{"compound": "Ca2YGaTe5 (calcium yttrium gallium telluride)", "space_group": "No. 36", "method": "r2SCAN+rVV10", "hole mass (along b) [m_e]": 0.61, "hole mass (along a) [m_e]": 1.2, "hole mass (along c) [m_e]": 1.6}
{"compound": "Ba2PtSnO6 (barium platinum tin oxide)", "space_group": "No. 166", "method": "r2SCAN shifted to the HSE06 gap", "onset of direct absorption at 1 per μm [eV]": 3.00, "theoretical onset above band gap [eV]": 0.24, "onset of direct absorption at 10 per μm [eV]": 3.84, "direct absorption at 589 nm [per μm]": 0.00, "efficiency of an ideal solar cell 0.5 μm thick by direct absorption [%]": 4.7}
{"compound": "Ta2MoCo9", "space_group": "P4/mmm", "method": "r²SCAN", "magnetic moment [μB/atom]": 0.38}
{"compound": "Ba2MgGa4Al3 intermetallic", "space_group": "No. 115", "method": "r²SCAN", "bulk modulus [GPa]": 52}
{"compound": "Sr3Fe2TeO9", "space_group": "No. 165", "method": "r2SCAN+U", "electron effective mass [m_e]": 4.00}
{"compound": "TaNb6Sn intermetallic", "space_group": "No. 200", "method": "r²SCAN", "plasma frequency [eV]": 2.72, "rms Fermi velocity [×10⁵ m/s]": 2.44, "resistivity times mean free path [×10⁻¹⁶ Ω m²]": 17.5}
{"compound": "ZrSnSe4", "space_group": "Imm2", "method": "r2SCAN+rVV10", "electron mass within layers [m_e]": 0.27, "electron density of states mass [m_e]": 3.0, "effective density of conduction states at 300 K [per cm³]": 1.3e+20, "distance to the next conduction band [eV]": 0.46, "hole mass [m_e]": 0.60, "hole mass within layers [m_e]": 1.0}
{"compound": "Ba3Au3As2 (barium gold arsenide)", "space_group": "No. 63", "method": "r2SCAN+rVV10", "states at the Fermi level [per eV per atom]": 0.26}
{"compound": "KGaH4 (potassium gallium hydride)", "space_group": "No. 62", "method": "r²SCAN", "electrons per atom (filled shells, K 3p)": 6.0, "band centre from the valence band top (filled shells, K 3p) [eV]": -11.77, "electrons per atom (filled shells, Ga 4s)": 0.9, "band centre from the valence band top (filled shells, Ga 4s) [eV]": -5.35, "electrons per atom (filled shells, Ga 4p)": 2.2, "band centre from the valence band top (filled shells, Ga 4p) [eV]": -0.83}
{"compound": "TiCoP (titanium cobalt phosphide)", "space_group": "No. 11", "method": "r²SCAN", "bulk modulus [GPa]": 224}
{"compound": "RaBi2O6", "space_group": "P-31m", "method": "HSE", "theoretical band gap [eV]": 2.65}
{"compound": "CaRh2B2N", "space_group": "No. 139", "method": "r²SCAN", "absorption of a small sphere in water (400 to 700 nm) [μm²/μm³]": 19, "absorption of a small sphere in water (700 to 1350 nm) [μm²/μm³]": 6.2}